Simulation summary

Task: estimate the HSE06 on r2SCAN geometries result for zinc on the gallium sublattice at the Ga-core 90° Shockley partial dislocation in GaAs (F-43m) (Burgers vector 1/6⟨112⟩, line along ⟨110⟩, glide plane (111), core structure: glide set, with the double-period reconstruction, one defect per 16.0 Å of line) (remark: not checked against measurements; includes the potential of a charged line, which depends on the cell).
Answer: ε(+1/-1) − E_VBM,bulk at the core 0.83 eV